Calculated properties

reaction Zr(CH3O)(CH3)* → Zr(CH3)* + CH3O* on Al-terminated D0₂₃-ZrAl3(110) by optB88-vdW//rev-vdW-DF2 (remark: the same calculation in rev-vdW-DF2 missed its lab check) => activation energy from the adsorbed reactant 1.16 eV
elementary step Mo(NH3)Cl5* → Mo(NH2)Cl5* + H* on β-Mo2N(001) (Mo/N termination) by harmonic transition-state theory on rev-vdW-DF2 (remark: this method missed its lab check on barriers; the path may rise further; only an estimate, as no saddle converged) => lg(k_fwd/s⁻¹) at 200 °C 5.7, lg(k_fwd/s⁻¹) at 300 °C 6.9, lg(k_fwd/s⁻¹) at 400 °C 7.7, log₁₀(k_−1/s⁻¹), reverse step, per site with θ = 1 for each reacting adsorbate, T = 300 °C 7.0
gas-phase reaction MoCl3F2 + HF → MoCl2F3 + HCl by transition-state theory with Eckart tunneling on r2SCAN-D4//ωB97X-D3(BJ) (remark: the same calculation in ωB97M-V missed its lab check on rates; overstated, as the saddle lies below the reactants) => log10 rate constant (cm3 molecule-1 s-1, 100 °C, high-P limit) -10.9, log10 rate constant (cm3 molecule-1 s-1, 200 °C, high-P limit) -11.4, log10 rate constant (cm3 molecule-1 s-1, 300 °C, high-P limit) -11.7, log10 rate constant (cm3 molecule-1 s-1, 400 °C, high-P limit) -11.8
3C-silicon carbide, substitutional Mo impurity at the Si site, N↑ − N↓ equivalent to 0 μB at q = +2 and 1 μB at q = +1 by hybrid DFT (HSE06) (remark: such values missed their lab check) => reorganisation energy λ for q = +2, starting at the q = +1 equilibrium geometry 0.33 eV, Huang-Rhys parameter for charge state +2, from the relaxed geometry of charge state +1 3.8, effective harmonic phonon energy of the q = +2 potential energy curve in the +2/+1 configuration coordinate diagram 79 meV, reorganisation energy λ for q = +1, starting at the q = +2 equilibrium geometry 0.33 eV, Huang-Rhys parameter for charge state +1, from the relaxed geometry of charge state +2 3.9, effective harmonic phonon energy of the q = +1 potential energy curve in the +2/+1 configuration coordinate diagram 79 meV
In-Ga-Zn oxide (amorphous, 10:1:1 metal atomic ratio), O atom (bonded to 3 In and 1 Zn; 2.68 Å from the defect) at interstitial H (charge -1; as H on metal; nearest metals In at 1.9 Å, In at 2.2 Å, Ga at 2.9 Å, Zn at 2.9 Å and In at 3.1 Å) by DFT (r2SCAN) (remark: not checked against measurements; a learned potential made the glass; usually not the lowest form at this charge; without the cell's charged background, about 0.2 eV higher per unit of positive charge; with the core hole its sign may differ) => O 1s BE shift (initial state only) vs. mean O BE of the defect-free film 0.43 eV, initial-state O 1s core-level binding energy shift relative to the same atom in the defect-free structure -0.07 eV
hydroxylated monoclinic HfO2(001), with 7.6 bridging OH per nm², band of the bend of OH bonded to two Hf (the 3rd highest in wavenumber of 3 such; 4 modes per cell), 1.1 nm² cell by rev-vdW-DF2 (remark: not checked against measurements; less sure, as it couples to atoms that were held) => IR intensity per cell with the field normal to the surface 42 km/mol
Mg substituting for Rh at the Σ3 (112)[1-10] symmetric tilt grain boundary in CsCl-type RhAl, one solute atom per 0.87 nm² by DFT (r2SCAN) (remark: not checked against measurements) => energy of the solute at its most stable segregation site minus that on a substitutional site in bulk RhAl -1.13 eV
F interstitial at the NiSi2(111)/3C-SiC(111) coincidence interface with both sides Si-terminated, one solute per 1.13 nm² of interface, lattice-matched at 9:13 surface cells with a 13.9° twist, mismatch strain of 2.9% and 2.9% taken up by SiC by DFT (PBEsol) (remark: the same calculation in r2SCAN missed its lab check; an idealized interface, with no sites tried inside the SiC; the conductor would break within itself first; includes a transfer of charge that parted faces wouldn't have) => Δ(2γ_int) per solute atom in the Rice-Wang model, solute on the SiC fracture surface (negative = embrittling) -3.07 eV